crystal & symmetry & functional & result \\
\hline
PdTeS & P-1 & r²SCAN+rVV10 & V/N 23.2 A^3/atom \\
ordered HgI0.5Br1.5 & R-3 & r²SCAN+rVV10 & V/N 35.6 A^3/atom \\
AlGaLa & I4_1md & DFT-r2SCAN & V/N 24.6 A^3/atom \\
Al2MgSe4 & P3m1 & HSEsol & calculated minimum vertical gap between the valence and conduction bands 0.90 eV; density ρ 4.13 g/cm3; energy above the lowest-energy combination of other phases 40 meV atom⁻¹ \\
Pd2Mg2Sr & I4/mmm & DFT-r2SCAN & V/N 23.2 A^3/atom \\
Ta3B2C2 & Immm & DFT-PBE & magnetic moment 0.00 μB/atom \\
Cd2RaAs2 & Pnma & DFT-HSE06 & calculated electronic band gap 0.51 eV \\
SnNiCo & P6_3/mmc & DFT-r2SCAN & site magnetic moment (max.) 1.66 Bohr magnetons; saturation magnetisation μ_0M_s 0.00 T; abs((N_↑ − N_↓)/(N_↑ + N_↓)) at E_F 0.0 %; energy advantage of parallel spin alignment over the best alternative arrangement -54 meV per magnetic atom \\